First-principles data

According to LDA+U, a Se substitutional on O (Se_O) (2-fold site) in CuSO₃ (C2/m, no. 12) (sublattice concentration 1/18) has a cell spin magnetic moment of 0.000 μ_B and a largest atomic spin magnetic moment of 0.560 μ_B.
According to DFT (PBEsol), K3Cd3OCl8 (P1) (middle pair) has a cell spin magnetic moment of 2 μ_B and a largest atomic spin magnetic moment of 0.780 μ_B.
According to DFT (PBEsol), an As substitutional on S (As_S) (next to 1 Th) in ThBaCs₂S₄ (P2/m, no. 10) (6.25% As-doped) has a cell spin magnetic moment of 1 μ_B and a largest atomic spin magnetic moment of 0.544 μ_B.
According to DFT (PBEsol), a Rb substitutional on Ba (Rb_Ba) in W₂Ba₃O₉ (R3̄c, no. 167) (sublattice concentration 1/6) has a cell spin magnetic moment of 1 μ_B and a largest atomic spin magnetic moment of 0.238 μ_B.
At the SCAN+rVV10 level, a Pb substitutional on Ga (Pb_Ga) (site 2 of 4) in δ-GaSe (P6₃mc, no. 186) (sublattice concentration 1/24) (remark: doubtful) shows a cell spin magnetic moment of 0.195 μ_B and a largest atomic spin magnetic moment of 0.028 μ_B.
According to TASK, a Re substitutional on Fe (Re_Fe) in FeLa₂LiO₆ (R3̄, no. 148) (sublattice concentration 1/4) (remark: not the ground state) has a cell spin magnetic moment of 7 μ_B and a largest atomic spin magnetic moment of 2.310 μ_B.
According to r2SCAN+D3(BJ)-ATM, a Br substitutional on S (Br_S) (site 2 of 3) in wurtzstannite CdCu₂GeS₄ (sublattice concentration 1/16) has a cell spin magnetic moment of 1 μ_B and a largest atomic spin magnetic moment of 0.206 μ_B.
At the DFT-LDA level, a Ga substitutional on Cd (Ga_Cd) in Cd₂RuC₆N₆ (P3̄1m, no. 162) (sublattice concentration 1/6) (remark: doubtful: the moment doesn't fit the electron count, so bands are partly filled on this k-mesh) shows a cell spin magnetic moment of 0.864 μ_B and a largest atomic spin magnetic moment of 0.263 μ_B.
According to PBEsol+SOC, a Nb substitutional on Ge (Nb_Ge) in CaIrO3-type MgGeO₃ (sublattice concentration 1/6) has a cell spin magnetic moment of 0.967 μ_B, a largest atomic spin magnetic moment of 0.611 μ_B and a max. abs. orbital moment on a single atom of 0.056 μ_B.
At the r2SCAN+rVV10 level, a Fe substitutional on Mo (Fe_Mo) (site 4 of 4) in Mo₂S₃Te (Pmm2, no. 25) (sublattice concentration 1/8) (remark: doubtful: the moment doesn't fit the electron count, so bands are partly filled on this k-mesh) shows a cell spin magnetic moment of 2.114 μ_B and a largest atomic spin magnetic moment of 2.602 μ_B.
According to r2SCAN meta-GGA, a Cl substitutional on O (Cl_O) in BaRb₂O₂ (C2/m, no. 12) (sublattice concentration 1/14) (remark: doubtful) has a cell spin magnetic moment of 0.000 μ_B and a largest atomic spin magnetic moment of 0.002 μ_B.
At the DFT (PBEsol) level, a neutral Mn vacancy in TiMnO4 (P2/c) (24-atom cell) (remark: not the ground state) shows a cell spin magnetic moment of 5 μ_B and a largest atomic spin magnetic moment of 2.215 μ_B.